First-principles data

Crystal  Symmetry  Case  Theory  Remark  Result
InAlP2  P-4m2  vanadium (V, which isn't a vacancy) on In's site  DD-RSH-CAM  this method missed its lab check  highest thermodynamically stable charge state 0.00 e; lowest stable charge state q -1 e
orthorhombic antimony(III) selenide  No. 62  F_Se center, at the 4c position, 3 × Sb at ⟨d⟩ = 2.87 Å  r2SCAN+rVV10 with HSE06 band edges  a further charge may be stable; this method missed its lab check  highest thermodynamically stable charge state 1 e; lowest stable charge state q -1 e
zinc-blende CdTe  F-43m  Nb on Cd's site  DFT-HSE06  a charge may not be stable  highest thermodynamically stable charge state 2 e
ordered In0.25Al0.75As  No. 215  Ti_Al center, alloy with an ordered atomic arrangement  r2SCAN with HSE06 band edges  this method missed its lab check  highest thermodynamically stable charge state 1 e; lowest stable charge state q -1 e
ordered GeSe0.75S0.25  No. 2  Sb_Se center, chemically ordered alloy, 2i site, 3 Ge neighbors, mean bond length 2.57 Å  DFT-HSE06  a further charge may be stable; not checked against measurements  highest thermodynamically stable charge state 0.00 e; lowest stable charge state q -1 e
luzonite Ga0.75Al0.25As  No. 215  Ca_Al center, alloy with an ordered atomic arrangement  r2SCAN with HSE06 band edges  a further charge may be stable; this method missed its lab check  highest thermodynamically stable charge state 0.00 e; lowest stable charge state q -1 e
rocksalt lead sulphide  -  La_Pb center  DFT-HSE06  a further charge may be stable; this method missed its lab check  highest thermodynamically stable charge state 1 e; lowest stable charge state q 0.00 e
ordered Mg0.25Zn0.75Se  No. 215  Sn_Mg center, alloy with an ordered atomic arrangement  DD-RSH-CAM  a further charge may be stable  highest thermodynamically stable charge state 2 e; lowest stable charge state q 0.00 e
ordered In0.125Al0.875N  No. 8  Mn_i center, alloy with an ordered atomic arrangement  r2SCAN with HSE06 band edges  a lower state may be missing; a further charge may be stable; a charge may not be stable  highest thermodynamically stable charge state 4 e
ordered GeSe0.25S0.75  No. 2  As_i center, alloy with an ordered atomic arrangement  DFT-HSE06  a lower state may be missing; a further charge may be stable; this method missed its lab check  highest thermodynamically stable charge state 3 e; lowest stable charge state q -1 e
ordered Mg0.5Zn0.5Se  No. 115  Fe_Zn center, alloy with an ordered atomic arrangement  r2SCAN+rVV10 with HSE06 band edges  this method missed its lab check  highest thermodynamically stable charge state 1 e; lowest stable charge state q 0.00 e
dizinc stannate  No. 91  Ba_Sn center  DD-RSH-CAM  the carriers may be the host's own; a charge may not be stable; a further charge may be stable  highest thermodynamically stable charge state 4 e
1T-HfS2  P-3m1  Cu on Hf's site  r2SCAN+rVV10 with HSE06 band edges  a charge may not be stable; this method missed its lab check  highest thermodynamically stable charge state 1 e
3R-molybdenum(IV) sulfide  No. 160  Ag_i center  DFT-HSE06  a lower state may be missing; this method missed its lab check  highest thermodynamically stable charge state 1 e; lowest stable charge state q 0.00 e
ordered AlSb0.5As0.5  No. 115  W_i center, alloy with an ordered atomic arrangement  DD-RSH-CAM  a lower state may be missing; a further charge may be stable; a charge may not be stable; this method missed its lab check  highest thermodynamically stable charge state 2 e
zincblende gallium(III) antimonide  -  Ba_Ga center  r2SCAN+rVV10 with HSE06 band edges  this method missed its lab check  highest thermodynamically stable charge state 1 e; lowest stable charge state q -1 e
ordered In0.25Al0.75P  No. 215  B_P center, alloy with an ordered atomic arrangement  DFT-HSE06  a charge may not be stable  highest thermodynamically stable charge state 1 e
BiSbTe3  P2/m  Br on Te's site, an ordered alloy, on the 1e site with 2 Sb + 4 Bi neighbours at a mean 3.23 Å  DFT-HSE06  a further charge may be stable; this method missed its lab check  highest thermodynamically stable charge state 1 e; lowest stable charge state q 0.00 e
rhombohedral barium titanium oxide  -  Cr_i center  DD-RSH-CAM  a lower state may be missing; a further charge may be stable; this method missed its lab check  highest thermodynamically stable charge state 6 e; lowest stable charge state q 0.00 e
rhombohedral lanthanum aluminum oxide  -  As_i center  r2SCAN with HSE06 band edges  a lower state may be missing; the guest may have taken a host atom's site  highest thermodynamically stable charge state 5 e; lowest stable charge state q -3 e
zincblende Ge0.5Si0.5  -  Pd_Si center  DFT-HSE06  -  highest thermodynamically stable charge state 1 e
ordered AlSb0.75As0.25  No. 215  F_As center, alloy with an ordered atomic arrangement  DD-RSH-CAM  a further charge may be stable  highest thermodynamically stable charge state 2 e
hexagonal lanthanum(III) oxide  -  Ru_La center  r2SCAN with HSE06 band edges  a further charge may be stable  highest thermodynamically stable charge state 3 e
silicon carbodiimide nitride  No. 41  Ti_C center  DD-RSH-CAM  a further charge may be stable; the carriers may be the host's own; a charge may not be stable; this method missed its lab check  highest thermodynamically stable charge state 2 e; lowest stable charge state q -4 e